crystal & symmetry & system & theory & remark & result & experiment \\
\hline
Ta$_2$Nb$_2$Ru & I4/mmm, #139 & - & r2SCAN & - & a 3.217 angstrom; lattice parameter c 16.40 angstrom; density 12.70 g/cc; mean nearest-neighbor separation 2.781 angstrom; minimum interatomic distance 2.771 angstrom & - \\
TiOsRuSi & F$\bar{4}$3m, #216 & point defect Nb$_{\mathrm{Ti}}$, Nb doping level: 25% & r2SCAN & - & a 6.017 angstrom; mean dopant-site bond length (CN = 8) 2.624 angstrom; change in cell volume per atom 1.435 % & - \\
PbCdSn$_2$Te$_4$ & P2/m, #10 & - & r2SCAN & - & a 7.768 angstrom; b-axis lattice constant 4.478 angstrom; lattice parameter c 7.800 angstrom & - \\
ZrIn$_2$Ga & P4/mmm, #123 & - & r2SCAN & - & a 4.190 angstrom; lattice parameter c 4.713 angstrom & - \\
γ′-trinickel aluminide & Pm$\bar{3}$m, #221 & point defect Pt$_{\mathrm{Ni}}$, sublattice concentration 1/24 & r2SCAN & - & a 3.546 angstrom; mean dopant-site bond length (CN = 12) 2.557 angstrom; change in cell volume per atom 1.682 % & - \\
Ag$_5$Cu$_4$ & C2/m, #12 & point defect Mg$_{\mathrm{Ag}}$ (site 2 of 3), sublattice concentration 1/20 & r2SCAN & - & a 4.077 angstrom; b-axis lattice constant 4.095 angstrom; lattice parameter c 16.00 angstrom; mean dopant-site bond length (CN = 13) 2.857 angstrom; change in cell volume per atom 0.076 % & - \\
orthorhombic yttrium nickelate perovskite & - & - & r2SCAN & - & a 5.492 angstrom; b-axis lattice constant 7.396 angstrom; lattice parameter c 5.168 angstrom; density 6.189 g/cc; mean nearest-neighbor separation 1.995 angstrom; minimum interatomic distance 1.922 angstrom & - \\
CrRh$_3$ & Pm$\bar{3}$m, #221 & point defect Pt$_{\mathrm{Rh}}$, Pt doping level: 8.33% & r2SCAN & - & a 3.794 angstrom; mean dopant-site bond length (CN = 12) 2.697 angstrom; change in cell volume per atom 0.567 % & - \\
Ti$_6$ZnBi & Pm$\bar{3}$, #200 & point defect Pb$_{\mathrm{Bi}}$, sublattice concentration 1/4 & r2SCAN & - & a 5.172 angstrom; mean dopant-site bond length (CN = 12) 2.905 angstrom; change in cell volume per atom -0.131 % & - \\
SrBi2S4 & R-3m & Sn substituting for Bi, 1 in 8 & r2SCAN+D3(BJ) & - & a 4.079 angstrom; lattice parameter c 38.29 angstrom; mean dopant-site bond length (CN = 6) 2.829 angstrom; change in cell volume per atom -0.738 % & - \\
Sc$_5$In$_3$N$_8$ & P2/m, #10 & point defect Sn$_{\mathrm{Sc}}$ (site 3 of 4), sublattice concentration 1/10 & r2SCAN & - & a 6.453 angstrom; b-axis lattice constant 3.243 angstrom; lattice parameter c 9.107 angstrom; mean dopant-site bond length (CN = 6) 2.238 angstrom; change in cell volume per atom 0.547 % & - \\
Mg$_2$SSe & Pmmn, #59 & - & PBEsol & - & a 3.752 angstrom; b-axis lattice constant 5.323 angstrom; lattice parameter c 7.523 angstrom; density 3.529 g/cc; mean nearest-neighbor separation 2.613 angstrom; minimum interatomic distance 2.588 angstrom & - \\
HfNb$_2$Si$_2$C$_5$ & Cm, #8 & vanadium incorporated on the Nb sublattice (site 1 of 2), sublattice concentration 1/6 & r2SCAN & - & a 5.666 angstrom; b-axis lattice constant 3.272 angstrom; lattice parameter c 13.95 angstrom; mean dopant-site bond length (CN = 4) 1.974 angstrom; change in cell volume per atom -1.631 % & - \\
RbCrCl$_3$ & C2/c, #15 & point defect Sb$_{\mathrm{Cr}}$ (site 2 of 2), sublattice concentration 1/8 & HSE06 & not the ground state & a 12.47 angstrom; b-axis lattice constant 7.155 angstrom; lattice parameter c 13.45 angstrom; mean dopant-site bond length (CN = 4) 2.675 angstrom; change in cell volume per atom 3.890 % & - \\
ZnSnPSb & I212121 & O substituting for P, 1 in 8 & r2SCAN & - & a 5.940 angstrom; b-axis lattice constant 5.957 angstrom; lattice parameter c 11.85 angstrom; mean dopant-site bond length (CN = 4) 2.220 angstrom; change in cell volume per atom -2.352 % & - \\
In$_2$VO$_5$ & Cmcm, #63 & - & r2SCAN & - & a 3.789 angstrom; b-axis lattice constant 10.73 angstrom; lattice parameter c 10.34 angstrom; density 5.696 g/cc; mean nearest-neighbor separation 1.956 angstrom; minimum interatomic distance 1.828 angstrom & In2VO5 (Pnma): density 6.52 g/cm³ (single crystal, measured density) \\